{"compound": "WGeTa", "space_group": "I4mm, tetragonal", "method": "DFT (r2SCAN)", "density of states within about 0.2 eV of the Fermi energy [states/eV per atom]": 0.657, "average vF [10⁵ m/s]": 5.263, "modulus of rigidity (Hill average) [GPa]": 83.49, "polycrystalline Young's modulus (Hill) [GPa]": 222.3, "single-crystal elastic constant C11 [GPa]": 305.7, "single-crystal elastic constant C12 [GPa]": 166.5}
{"compound": "B20 PdAl", "method": "DFT-PBE", "atomic volume [Å³ per atom]": 14.8}
{"compound": "Al3NP2", "space_group": "P3m1, trigonal", "system": "-0.8% biaxial strain parallel to (11-20)", "method": "DFT-PBEsol", "E_strained − E_unstrained [meV per atom]": 1.447, "avg. in-plane stress (+ = tension) [GPa]": -1.708}
{"compound": "alpha′-Ag3In", "space_group": "Pm-3m, cubic", "system": "-1% biaxial strain parallel to (001)", "method": "MACE-MPA-0 (machine-learned potential)", "E_strained − E_unstrained [meV per atom]": 0.693, "avg. in-plane stress (+ = tension) [GPa]": -0.605}
{"compound": "Ga2PAs", "space_group": "R-3m", "system": "on the lattice of Al2PAs", "method": "DFT-PBEsol", "bulk modulus B [GPa]": 104}
{"compound": "ordered Nb0.5Ta0.5C", "space_group": "P4/nmm, tetragonal", "method": "DFT-PBEsol", "formation energy per atom [eV atom⁻¹]": -0.66}
{"compound": "C15 ZrZn2", "space_group": "Fd-3m", "system": "-3% uniaxial strain along [001]", "method": "DFT (r2SCAN)", "remark": "doubtful", "electrical resistivity at 300 K [μΩ-cm]": 92.7}
{"compound": "ruthenium oxide", "space_group": "P42/mnm, tetragonal", "system": "+1% [110] uniaxial strain, lateral dimensions fixed", "method": "DFT (r2SCAN)", "density of states within about 0.2 eV of the Fermi energy [states/eV per atom]": 0.495, "unscreened plasma energy averaged over polarisation directions [eV]": 3.423, "directionally averaged resistivity–mean free path product [10⁻¹⁶ Ω m²]": 13.86, "E_strained − E_unstrained [meV per atom]": 1.690, "uniaxial stress (+ tensile, − compressive) [GPa]": 5.179, "expt.": "unstrained RuO2 (P42/mnm): plasma energy = 5.22 eV (Drude term of Drude-Lorentz fit, bulk)"}
{"compound": "NaCl-type lithium iodide", "method": "DFT (r2SCAN)", "lattice parameter a [Å]": 5.995, "crystallographic density Dx [g/cm^3]": 4.127, "mean NN distance [Å]": 2.997, "mean I–neighbor distance (6 nearest neighbors) [Å]": 2.997, "expt.": "a = 6 Å (rock salt, X-ray diffraction), density = 4.061 g/cm³ (single crystal, 298 K)"}
{"compound": "TiAgCu2", "space_group": "I-4m2", "system": "on the lattice of TiAgAl2", "method": "DFT-PBEsol", "ωp ∥ c [eV]": 1.864, "directionally averaged resistivity–mean free path product [10⁻¹⁶ Ω m²]": 12.91, "ρλ figure of merit for basal-plane transport [10⁻¹⁶ Ω m²]": 10.01, "ρλ product along [001] [10⁻¹⁶ Ω m²]": 30.69}
{"compound": "LaRh2B2C", "space_group": "I4/mmm, tetragonal", "system": "with the lattice vectors of LaNi2B2C", "method": "DFT-PBEsol", "density of states within about 0.2 eV of the Fermi energy [states/eV per atom]": 0.331, "unscreened plasma energy averaged over polarisation directions [eV]": 4.789, "basal-plane Drude plasma energy ħω_p [eV]": 4.918, "ωp ∥ c [eV]": 4.520, "directionally averaged resistivity–mean free path product [10⁻¹⁶ Ω m²]": 12.57, "ρλ figure of merit for basal-plane transport [10⁻¹⁶ Ω m²]": 12.03}
{"compound": "rock-salt NaCl", "method": "rSCAN", "effective mass of electrons [m_0]": 0.40}